Task: estimate the RPBE result for W substituting for Al at the Σ5 (310)[001] symmetric tilt grain boundary in CsCl-type NiAl (1.29 solute atoms per nm²) (remark: not checked against measurements).
Answer: lowest segregation energy relative to the same kind of site in bulk NiAl (negative if bound) -0.30 eV